Relaxed structures from a DFT study of these cases:
- an N dangling bond (backed by three Ga) with Se in place of the N near the interface of SiO2 on the polar faces of GaN
- an N dangling bond (backed by three Ga) near the interface of SiO2 on the polar faces of GaN

They can include metastable forms and reference structures, such as a clean host or a free molecule. Learned potentials proposed many of the starting structures, and made any amorphous part.

A periodic cell (Ga79H5N74O73SeSi33, charge +4), relaxed in r2SCAN:
265
Lattice="11.4786 0 0 -0.4415 11.4701 0 0.483 -0.349 25.1699" pbc="T T T"
Se 7.249 1.806 0.033
N 2.283 8.855 0.439
N 8.453 7.227 0.496
N 9.383 4.186 0.643
N 4.545 11.075 0.643
N 6.251 4.89 0.69
N 3.23 5.762 0.693
N 0.112 6.5 0.685
N 5.412 8.029 0.696
N 1.921 0.453 0.829
N 0.992 3.481 0.823
N 10.696 9.569 0.812
N 10.426 1.161 0.857
N 4.024 2.717 0.899
N 7.716 10.358 0.876
Ga 8.024 5.44 1.24
Ga 11.131 4.772 1.336
Ga 1.863 7.073 1.258
Ga 10.252 7.743 1.25
Ga 4.024 9.303 1.26
Ga 1.018 10.091 1.319
Ga 3.701 0.875 1.389
Ga 9.208 2.448 1.433
Ga 2.714 4.044 1.411
Ga 4.984 6.242 1.368
Ga 7.204 8.524 1.35
Ga 0.641 1.704 1.502
Ga 5.655 3.351 1.543
Ga 9.482 10.899 1.506
Ga 6.239 11.433 1.507
N 8.059 5.492 3.23
N 1.895 7.042 3.244
N 10.25 7.775 3.239
N 4.084 9.31 3.242
N 3.676 0.89 3.345
N 8.952 2.426 3.335
N 2.769 3.98 3.347
N 11.144 4.721 3.297
N 4.989 6.251 3.306
N 7.188 8.535 3.29
N 1.018 10.071 3.281
N 6.737 0.107 3.387
N 0.592 1.68 3.417
N 5.859 3.181 3.394
N 9.419 10.847 3.416
Ga 0.117 6.521 3.904
Ga 8.512 7.257 3.941
Ga 5.412 8.045 3.944
Ga 2.333 8.807 3.946
Ga 1.903 0.368 3.987
Ga 10.304 1.159 4.035
Ga 7.194 1.899 3.992
Ga 4.057 2.672 4.022
Ga 0.999 3.479 3.997
Ga 9.377 4.247 3.952
Ga 6.327 5.01 3.982
Ga 3.212 5.772 3.951
Ga 10.745 9.534 3.957
Ga 7.653 10.299 4.003
Ga 4.514 11.066 4.007
N 1.895 0.375 5.931
N 7.177 1.912 5.92
N 1.002 3.459 5.929
N 9.374 4.233 5.899
N 6.307 4.99 5.919
N 3.231 5.756 5.9
N 0.128 6.514 5.878
N 8.507 7.266 5.9
N 5.427 8.04 5.908
N 2.348 8.821 5.906
N 10.748 9.551 5.906
N 7.639 10.316 5.939
N 4.542 11.082 5.947
N 10.288 1.16 5.968
N 4.08 2.688 5.956
Ga 8.94 2.445 6.544
Ga 11.151 4.725 6.533
Ga 1.904 7.032 6.511
Ga 10.271 7.785 6.542
Ga 6.759 0.124 6.579
Ga 3.649 0.886 6.579
Ga 0.597 1.67 6.579
Ga 5.864 3.207 6.563
Ga 2.753 3.99 6.567
Ga 8.059 5.499 6.594
Ga 4.986 6.263 6.581
Ga 7.191 8.536 6.585
Ga 4.111 9.299 6.593
Ga 1.014 10.075 6.594
Ga 9.419 10.813 6.562
N 6.77 0.126 8.53
N 3.646 0.89 8.523
N 0.611 1.659 8.532
N 8.924 2.442 8.466
N 5.851 3.21 8.504
N 2.722 3.996 8.516
N 11.147 4.703 8.485
N 1.935 7.033 8.452
N 10.269 7.786 8.497
N 7.203 8.542 8.544
N 9.441 10.8 8.504
N 8.038 5.493 8.555
N 4.994 6.254 8.55
N 4.134 9.301 8.563
N 1.021 10.082 8.569
Ga 10.273 1.161 9.034
Ga 0.158 6.509 9.004
Ga 7.172 1.931 9.148
Ga 4.063 2.708 9.078
Ga 9.377 4.203 9.142
Ga 4.553 11.118 9.146
Ga 0.978 3.439 9.205
Ga 3.219 5.757 9.174
Ga 8.519 7.268 9.209
Ga 5.469 8.015 9.226
Ga 2.342 8.793 9.156
Ga 10.75 9.533 9.226
Ga 7.681 10.328 9.183
Ga 1.911 0.388 9.256
Ga 6.276 4.961 9.25
N 10.237 1.177 10.905
N 0.241 6.518 10.879
N 3.996 2.749 10.962
N 7.134 1.942 11.091
N 9.374 4.193 11.076
N 3.242 5.749 11.131
N 2.389 8.794 11.115
N 7.749 10.35 11.127
N 4.543 11.142 11.12
N 0.906 3.419 11.243
N 8.523 7.253 11.178
N 5.494 8.037 11.236
N 1.936 0.403 11.302
N 6.232 4.933 11.252
N 10.794 9.476 11.258
Ga 4.15 9.339 11.527
Ga 11.112 4.837 11.638
Ga 6.807 0.15 11.725
Ga 8.926 2.406 11.694
Ga 1.908 7.009 11.745
Ga 10.351 7.594 11.704
Ga 9.537 10.902 11.705
Ga 3.759 1.034 11.777
Ga 0.427 1.551 11.758
Ga 5.733 3.103 11.76
Ga 2.731 3.975 11.784
Ga 8.026 5.441 11.783
Ga 7.281 8.601 11.904
Ga 1.088 10.041 11.938
Ga 4.955 6.259 11.969
O 10.663 6.057 13.067
O 10.979 0.333 13.192
O 4.896 2.013 13.207
H 2.757 3.938 13.328
H 1.732 6.889 13.292
O 8.922 1.946 13.44
O 6.202 11.224 13.445
O 8.219 5.282 13.557
O 7.418 8.886 13.693
O 1.444 9.743 13.672
O 4.858 6.335 13.781
Si 9.827 0.906 14.277
Si 9.633 5.565 14.263
Si 7.094 10.303 14.429
O 8.522 11.072 14.727
Si 4.979 2.396 14.825
O 3.14 8.016 14.785
O 6.074 3.61 14.861
O 10.186 4.218 14.925
Si 2.387 9.454 14.935
O 3.572 10.573 14.935
Si 3.943 6.633 15.082
O 2.815 5.437 15.202
O 3.522 2.887 15.326
O 9.649 6.811 15.283
O 10.573 1.657 15.487
O 5.438 1.151 15.729
O 0.998 3.447 15.674
O 6.118 10.199 15.725
Si 10.904 3.184 15.943
Si 2.494 3.997 15.908
O 7.375 5.842 16.006
Si 4.745 11.032 15.974
Si 6.79 4.31 16.152
O 1.571 9.477 16.308
Si 8.529 6.939 16.436
O 4.752 6.767 16.508
O 8.2 8.52 16.629
O 7.92 3.298 16.69
O 10.532 9.828 16.844
O 5.622 4.446 17.275
O 10.36 3.365 17.468
O 2.629 4.217 17.474
Si 0.516 9.54 17.511
Si 9.044 9.635 17.472
O 4.218 10.753 17.473
O 8.149 10.972 17.655
Si 5.283 5.937 17.841
O 9.126 6.469 17.862
Si 8.828 3.206 18.044
O 0.553 8.133 18.328
O 0.942 10.747 18.52
O 6.614 6.441 18.655
O 8.583 1.818 18.811
Si 2.771 4.897 18.918
O 4.084 5.851 18.914
Si 4.89 -0.196 18.989
Si 8.025 0.313 18.958
O 9.381 9.175 18.998
O 6.43 0.263 19.091
O 8.351 4.361 19.086
Si 8.142 5.97 19.053
O 3.995 1.139 19.233
O 1.493 5.806 19.283
Si 1.007 7.303 19.643
O 2.962 3.644 19.9
Si 1.19 -0.139 20.022
O 4.05 10.058 20.017
O 1.593 1.424 20.16
Si 3.085 2.074 20.195
O 2.253 8.078 20.338
Si 9.427 10.097 20.336
O 8.149 11.079 20.318
O 8.595 6.614 20.46
O 10.705 11.074 20.474
O 11.235 7.138 20.681
Si 2.879 9.432 20.952
O 1.718 10.554 21.067
Si 9.762 7.377 21.279
O 9.456 8.958 21.473
O 3.823 2.085 21.642
O 5.548 0.06 22.258
O 3.29 9.072 22.521
Si 4.827 1.435 22.674
O 9.662 6.797 22.832
O 5.947 2.33 23.424
O 4.95 4.588 23.438
O 9.895 2.251 23.5
O 11.073 4.628 23.498
O 1.152 7.647 23.453
O 5.842 9.04 23.474
O 8.368 4.388 23.573
O 2.342 5.06 23.552
O 1.237 1.227 23.697
O 6.99 6.616 23.651
O 4.275 6.993 23.797
Si 2.282 8.715 23.767
O 8.318 8.721 23.825
Ga 5.334 10.694 23.828
O 9.818 10.769 23.775
O 3.825 0.793 23.886
Ga 6.606 4.059 23.853
Ga 0.772 5.921 23.873
Si 8.538 7.123 23.925
O 1.533 10.167 23.903
O 7.704 -0.029 24.022
Ga 10.972 0.936 24.032
Si 9.815 3.783 23.958
Si 3.784 5.445 24.055
Si 5.749 7.599 24.09
Si 2.349 0.228 24.233
Si 8.442 10.217 24.313
H 1.496 3.072 24.969
H 11.157 9.329 24.964
H 4.605 2.385 25.052

A periodic cell (Ga79H5N74O73SeSi33), relaxed in r2SCAN:
265
Lattice="11.4786 0 0 -0.4415 11.4701 0 0.483 -0.349 25.1699" pbc="T T T"
Se 7.215 1.967 0.316
N 2.3 8.858 0.436
N 8.477 7.184 0.517
N 4.579 11.085 0.58
N 9.446 4.227 0.712
N 0.136 6.521 0.735
N 5.418 8.035 0.682
N 6.243 4.957 0.761
N 3.215 5.772 0.766
N 10.721 9.579 0.832
N 7.732 10.334 0.808
N 1.929 0.475 0.851
N 10.386 1.196 0.912
N 1.017 3.494 0.867
N 4.079 2.763 0.983
Ga 4.058 9.343 1.212
Ga 3.753 0.9 1.348
Ga 8.029 5.429 1.281
Ga 1.881 7.098 1.293
Ga 10.258 7.754 1.264
Ga 7.22 8.531 1.309
Ga 1.04 10.11 1.318
Ga 6.725 -0.017 1.417
Ga 11.159 4.787 1.383
Ga 4.997 6.253 1.392
Ga 0.621 1.715 1.512
Ga 9.135 2.49 1.502
Ga 2.749 4.036 1.47
Ga 9.457 10.907 1.477
Ga 5.803 3.312 1.585
N 4.096 9.332 3.223
N 3.695 0.908 3.337
N 11.16 4.745 3.341
N 8.07 5.504 3.276
N 4.991 6.279 3.336
N 1.902 7.068 3.275
N 10.256 7.792 3.256
N 7.198 8.547 3.274
N 1.03 10.088 3.285
N 6.759 0.121 3.352
N 0.603 1.694 3.434
N 8.984 2.456 3.424
N 2.771 3.998 3.399
N 9.423 10.861 3.409
N 5.864 3.22 3.478
Ga 0.126 6.545 3.925
Ga 8.514 7.275 3.945
Ga 5.422 8.071 3.933
Ga 2.354 8.835 3.945
Ga 10.75 9.557 3.948
Ga 1.928 0.389 3.975
Ga 10.313 1.171 4.043
Ga 7.201 1.916 3.991
Ga 4.079 2.692 4.029
Ga 1.005 3.491 4.021
Ga 9.391 4.268 3.994
Ga 6.326 5.029 4.009
Ga 3.222 5.793 3.97
Ga 7.653 10.318 3.981
Ga 4.544 11.089 3.975
N 1.904 0.389 5.93
N 7.183 1.922 5.936
N 1.002 3.472 5.949
N 9.379 4.256 5.938
N 3.235 5.775 5.915
N 0.132 6.533 5.896
N 8.51 7.287 5.91
N 5.433 8.063 5.906
N 2.357 8.84 5.907
N 10.755 9.567 5.905
N 7.644 10.33 5.933
N 4.552 11.099 5.935
N 10.297 1.168 5.985
N 4.081 2.701 5.973
N 6.312 5.016 5.95
Ga 8.945 2.457 6.545
Ga 1.912 7.051 6.52
Ga 10.275 7.802 6.548
Ga 6.764 0.139 6.573
Ga 3.658 0.899 6.572
Ga 0.605 1.68 6.583
Ga 5.868 3.223 6.562
Ga 2.756 4.006 6.574
Ga 11.156 4.742 6.552
Ga 8.061 5.521 6.611
Ga 4.989 6.285 6.588
Ga 7.194 8.555 6.582
Ga 4.119 9.32 6.586
Ga 1.021 10.09 6.587
Ga 9.423 10.825 6.559
N 1.933 7.051 8.447
N 6.77 0.141 8.531
N 3.648 0.903 8.521
N 0.613 1.671 8.539
N 8.925 2.455 8.473
N 5.851 3.23 8.51
N 2.723 4.015 8.513
N 11.147 4.719 8.493
N 4.993 6.278 8.55
N 10.267 7.802 8.501
N 7.202 8.56 8.547
N 9.439 10.813 8.507
N 8.038 5.512 8.572
N 4.132 9.318 8.558
N 1.02 10.095 8.565
Ga 10.273 1.176 9.028
Ga 0.163 6.526 9.015
Ga 7.169 1.95 9.142
Ga 4.056 2.731 9.073
Ga 9.377 4.221 9.142
Ga 4.551 11.134 9.137
Ga 1.913 0.399 9.244
Ga 0.982 3.463 9.202
Ga 6.267 4.986 9.249
Ga 3.218 5.777 9.192
Ga 8.517 7.288 9.211
Ga 5.465 8.031 9.22
Ga 2.34 8.799 9.156
Ga 10.751 9.546 9.22
Ga 7.678 10.344 9.179
N 10.235 1.186 10.906
N 0.227 6.525 10.88
N 3.989 2.761 10.955
N 7.126 1.957 11.09
N 9.359 4.204 11.08
N 3.228 5.768 11.113
N 2.378 8.801 11.105
N 7.742 10.368 11.126
N 4.537 11.153 11.117
N 0.903 3.432 11.225
N 8.512 7.27 11.187
N 5.487 8.052 11.239
N 1.931 0.408 11.3
N 6.215 4.956 11.26
N 10.79 9.488 11.255
Ga 4.132 9.344 11.497
Ga 11.107 4.845 11.617
Ga 6.801 0.16 11.711
Ga 0.435 1.576 11.717
Ga 8.922 2.416 11.68
Ga 5.72 3.12 11.733
Ga 10.351 7.597 11.685
Ga 9.539 10.908 11.692
Ga 3.751 1.05 11.754
Ga 2.723 4.001 11.803
Ga 8.017 5.449 11.774
Ga 1.896 7.001 11.8
Ga 7.273 8.617 11.896
Ga 1.093 10.034 11.924
Ga 4.915 6.268 11.969
O 10.626 6.042 13.067
O 10.952 0.32 13.2
O 4.874 2.028 13.207
H 2.743 3.937 13.326
H 1.677 6.927 13.307
O 6.637 -0.175 13.448
O 8.924 1.978 13.44
O 8.172 5.3 13.563
O 7.405 8.927 13.69
O 1.438 9.751 13.669
O 4.797 6.376 13.793
Si 9.593 5.574 14.248
Si 9.811 0.918 14.265
Si 7.065 10.345 14.409
Si 4.946 2.412 14.811
O 8.486 11.111 14.759
O 6.042 3.627 14.863
O 3.15 8.073 14.913
Si 2.368 9.489 14.943
O 3.53 10.638 14.937
O 10.124 4.239 14.962
Si 3.918 6.665 15.119
O 3.494 2.897 15.329
O 2.805 5.475 15.305
O 9.608 6.822 15.279
O 10.567 1.67 15.479
O 5.422 1.187 15.74
O 0.965 3.493 15.668
O 6.083 10.221 15.707
Si 10.878 3.198 15.937
Si 2.477 4.013 15.917
O 7.348 5.831 16.023
Si 4.72 11.066 15.963
Si 6.76 4.303 16.156
O 1.515 9.569 16.299
Si 8.495 6.934 16.434
O 4.763 6.772 16.539
O 8.151 8.509 16.649
O 7.889 3.285 16.691
O 10.463 9.854 16.832
O 5.602 4.426 17.291
O 10.335 3.349 17.473
O 2.605 4.107 17.501
Si 0.454 9.568 17.489
Si 8.987 9.639 17.476
O 4.201 10.782 17.466
O 8.072 10.961 17.663
Si 5.245 5.915 17.852
O 9.092 6.457 17.86
Si 8.801 3.191 18.039
O 0.481 8.131 18.258
O 0.859 10.754 18.531
O 6.576 6.414 18.68
O 8.553 1.804 18.81
Si 2.715 4.855 18.91
O 4.039 5.799 18.916
Si 4.836 -0.184 18.993
Si 7.97 0.308 18.973
O 9.344 9.184 18.997
O 6.377 0.285 19.117
O 8.329 4.347 19.083
Si 8.109 5.956 19.052
O 3.93 1.144 19.23
O 1.428 5.792 19.189
Si 0.955 7.293 19.565
O 2.853 3.639 19.942
O 3.995 10.043 19.979
Si 1.144 -0.164 20.053
O 1.567 1.387 20.224
Si 3.051 2.071 20.242
O 2.227 8.056 20.203
O 8.099 11.062 20.317
O 8.568 6.607 20.447
Si 9.381 10.086 20.352
O 10.651 11.073 20.494
O 11.199 7.143 20.623
Si 2.842 9.373 20.918
O 1.659 10.47 21.051
Si 9.74 7.351 21.282
O 9.424 8.933 21.47
O 3.845 2.12 21.636
O 5.282 -0.005 22.308
O 3.237 8.899 22.43
Si 4.811 1.468 22.732
O 9.656 6.715 22.792
O 6.072 2.293 23.293
O 5.73 8.914 23.364
O 9.921 2.276 23.543
O 11.085 4.651 23.538
O 1.111 7.683 23.509
O 4.903 4.432 23.621
O 2.327 5.051 23.601
O 7.383 11.072 23.576
O 1.167 1.194 23.732
O 8.4 4.43 23.684
O 6.973 6.525 23.657
Ga 5.62 10.66 23.707
O 4.277 6.897 23.813
O 8.365 8.569 23.843
Si 2.307 8.709 23.765
Ga 6.623 3.977 23.949
Ga 0.779 5.94 23.943
Si 8.542 6.978 23.936
O 1.71 10.224 23.866
O 9.949 10.647 23.851
O 3.751 1.077 23.971
Si 9.851 3.787 24.047
Ga 10.9 0.896 24.1
Si 3.771 5.384 24.144
Si 5.745 7.536 24.081
Si 8.476 10.116 24.189
Si 2.366 0.301 24.26
H 1.518 3.099 25.013
H 11.149 9.343 24.984
H 4.621 2.454 25.137

A periodic cell (Ga79H5N74O73SeSi33, charge +1, net moment 1 μB), relaxed in HSE06:
265
Lattice="11.4786 0 0 -0.4415 11.4701 0 0.483 -0.349 25.1699" pbc="T T T"
Se 7.223 1.907 0.244
N 2.296 8.857 0.441
N 8.47 7.215 0.502
N 4.566 11.079 0.618
N 9.422 4.22 0.684
N 6.244 4.941 0.727
N 3.225 5.766 0.727
N 0.128 6.513 0.713
N 5.418 8.038 0.691
N 1.927 0.464 0.847
N 10.716 9.579 0.825
N 10.405 1.181 0.895
N 4.05 2.743 0.945
N 1.005 3.489 0.85
N 7.735 10.334 0.859
Ga 4.042 9.324 1.241
Ga 8.027 5.443 1.259
Ga 1.877 7.086 1.277
Ga 10.262 7.754 1.261
Ga 7.216 8.522 1.339
Ga 1.035 10.101 1.322
Ga 3.73 0.889 1.375
Ga 2.733 4.04 1.445
Ga 11.151 4.785 1.367
Ga 4.989 6.253 1.381
Ga 0.634 1.711 1.511
Ga 9.188 2.483 1.471
Ga 5.732 3.335 1.545
Ga 9.476 10.903 1.501
Ga 6.268 11.426 1.471
N 8.065 5.502 3.246
N 10.254 7.785 3.244
N 4.092 9.321 3.23
N 3.688 0.898 3.339
N 11.153 4.735 3.319
N 4.99 6.267 3.315
N 1.901 7.057 3.254
N 7.194 8.54 3.283
N 1.027 10.08 3.281
N 6.751 0.113 3.369
N 0.599 1.688 3.425
N 8.968 2.444 3.375
N 5.866 3.2 3.418
N 2.772 3.991 3.37
N 9.424 10.855 3.416
Ga 0.124 6.535 3.917
Ga 8.515 7.267 3.946
Ga 5.418 8.057 3.942
Ga 2.346 8.821 3.947
Ga 1.917 0.379 3.982
Ga 10.31 1.167 4.041
Ga 7.198 1.909 3.99
Ga 4.073 2.684 4.021
Ga 1.004 3.486 4.01
Ga 9.384 4.262 3.973
Ga 6.327 5.02 3.989
Ga 3.218 5.784 3.961
Ga 10.751 9.546 3.955
Ga 7.656 10.308 3.995
Ga 4.53 11.077 3.993
N 1.9 0.383 5.924
N 7.179 1.919 5.919
N 1.002 3.466 5.931
N 9.375 4.246 5.909
N 6.309 5.003 5.922
N 3.232 5.767 5.897
N 0.13 6.525 5.879
N 8.509 7.277 5.899
N 5.43 8.052 5.901
N 2.353 8.831 5.898
N 10.752 9.559 5.9
N 7.642 10.323 5.932
N 4.548 11.09 5.935
N 10.292 1.165 5.971
N 4.082 2.696 5.953
Ga 8.942 2.453 6.54
Ga 11.152 4.734 6.54
Ga 1.909 7.04 6.515
Ga 10.274 7.793 6.545
Ga 6.761 0.133 6.572
Ga 3.653 0.894 6.572
Ga 0.602 1.676 6.578
Ga 5.865 3.217 6.56
Ga 2.753 3.999 6.567
Ga 8.058 5.51 6.599
Ga 4.987 6.272 6.581
Ga 7.193 8.545 6.582
Ga 4.115 9.308 6.589
Ga 1.019 10.082 6.588
Ga 9.422 10.819 6.558
N 1.931 7.042 8.435
N 6.768 0.137 8.519
N 3.646 0.898 8.511
N 0.611 1.665 8.524
N 8.923 2.45 8.459
N 5.849 3.224 8.497
N 2.721 4.007 8.498
N 11.143 4.711 8.474
N 4.993 6.268 8.535
N 10.266 7.795 8.491
N 7.201 8.552 8.536
N 9.44 10.807 8.496
N 8.036 5.505 8.553
N 4.131 9.311 8.551
N 1.019 10.089 8.554
Ga 10.272 1.17 9.018
Ga 0.161 6.517 9.007
Ga 7.168 1.945 9.135
Ga 4.054 2.726 9.067
Ga 9.375 4.216 9.132
Ga 2.336 8.791 9.15
Ga 4.55 11.129 9.131
Ga 1.911 0.392 9.239
Ga 0.978 3.456 9.195
Ga 6.268 4.98 9.245
Ga 3.217 5.769 9.182
Ga 8.516 7.279 9.203
Ga 5.465 8.021 9.213
Ga 10.751 9.538 9.216
Ga 7.678 10.338 9.169
N 10.235 1.181 10.889
N 3.99 2.756 10.945
N 0.223 6.517 10.867
N 7.126 1.953 11.075
N 9.358 4.202 11.064
N 3.228 5.762 11.1
N 2.377 8.797 11.091
N 7.744 10.366 11.11
N 4.537 11.147 11.105
N 0.897 3.425 11.208
N 6.218 4.951 11.249
N 8.511 7.266 11.173
N 5.486 8.048 11.222
N 10.792 9.482 11.246
N 1.933 0.404 11.284
Ga 4.131 9.338 11.476
Ga 11.104 4.84 11.607
Ga 6.803 0.157 11.696
Ga 3.752 1.046 11.741
Ga 0.434 1.567 11.707
Ga 8.924 2.412 11.662
Ga 5.72 3.115 11.726
Ga 10.349 7.589 11.675
Ga 9.541 10.905 11.676
Ga 2.717 3.994 11.788
Ga 8.021 5.446 11.769
Ga 1.895 6.996 11.784
Ga 7.273 8.617 11.881
Ga 1.097 10.03 11.921
Ga 4.915 6.263 11.96
O 10.621 6.041 13.052
O 10.966 0.335 13.172
O 4.874 2.045 13.2
H 2.729 3.921 13.316
H 1.669 6.927 13.295
O 6.648 -0.164 13.433
O 8.947 1.986 13.419
O 8.185 5.297 13.555
O 7.407 8.944 13.668
O 1.472 9.756 13.661
O 4.792 6.376 13.78
Si 9.829 0.927 14.244
Si 9.601 5.571 14.244
Si 7.079 10.36 14.39
O 8.506 11.117 14.724
Si 4.948 2.412 14.809
O 6.052 3.617 14.88
O 3.15 8.056 14.914
Si 2.38 9.475 14.945
O 10.142 4.243 14.958
O 3.548 10.612 14.957
Si 3.926 6.655 15.114
O 3.5 2.9 15.329
O 2.816 5.467 15.301
O 9.614 6.814 15.278
O 10.584 1.674 15.458
O 5.413 1.181 15.729
O 0.975 3.491 15.675
O 6.111 10.238 15.696
Si 10.889 3.197 15.931
Si 2.484 4.013 15.92
O 7.366 5.815 16.034
Si 4.74 11.061 15.963
Si 6.771 4.291 16.169
O 1.521 9.551 16.296
Si 8.51 6.921 16.44
O 4.781 6.758 16.528
O 7.897 3.275 16.708
O 8.172 8.495 16.664
O 10.483 9.835 16.847
O 5.619 4.422 17.304
O 10.344 3.335 17.466
O 2.608 4.118 17.504
Si 0.477 9.56 17.495
Si 9.007 9.624 17.485
O 4.248 10.778 17.476
O 8.1 10.949 17.682
Si 5.267 5.915 17.847
O 9.108 6.446 17.865
Si 8.818 3.184 18.045
O 0.525 8.14 18.293
O 0.882 10.76 18.522
O 6.596 6.406 18.684
O 8.572 1.799 18.821
Si 2.744 4.858 18.91
O 4.06 5.807 18.911
Si 4.876 -0.195 19
Si 8.002 0.301 18.984
O 9.37 9.18 19.007
O 6.413 0.265 19.148
O 8.355 4.339 19.094
Si 8.128 5.945 19.055
O 3.976 1.135 19.245
O 1.46 5.789 19.222
Si 0.986 7.287 19.591
O 2.905 3.637 19.937
Si 1.175 -0.158 20.038
O 4.022 10.04 19.995
O 1.609 1.389 20.22
Si 3.09 2.072 20.232
O 2.25 8.044 20.256
Si 9.419 10.091 20.348
O 8.141 11.068 20.333
O 8.591 6.6 20.451
O 10.687 11.076 20.492
O 11.223 7.132 20.644
Si 2.863 9.379 20.925
O 1.684 10.477 21.043
Si 9.757 7.358 21.273
O 9.457 8.939 21.468
O 3.88 2.121 21.639
O 5.393 0.026 22.318
O 3.256 8.956 22.462
Si 4.825 1.462 22.733
O 9.651 6.765 22.81
O 6.024 2.305 23.412
O 5.78 8.968 23.408
O 4.934 4.527 23.517
O 11.074 4.647 23.522
O 1.133 7.668 23.503
O 9.9 2.267 23.554
O 8.385 4.408 23.642
O 2.343 5.063 23.577
O 1.189 1.201 23.73
O 6.986 6.575 23.661
O 7.759 -0.23 23.837
O 4.278 6.951 23.819
Si 2.304 8.709 23.77
O 8.325 8.656 23.826
Ga 5.518 10.677 23.799
O 9.888 10.698 23.84
O 3.767 0.989 23.946
Ga 6.614 4.03 23.912
Ga 0.783 5.928 23.916
Si 8.54 7.066 23.931
O 1.654 10.202 23.885
Si 9.833 3.793 24.016
Ga 10.928 0.913 24.082
Si 3.784 5.419 24.101
Si 5.751 7.569 24.091
Si 2.36 0.274 24.258
Si 8.459 10.166 24.277
H 1.506 3.084 24.999
H 11.157 9.343 24.98
H 4.597 2.407 25.1
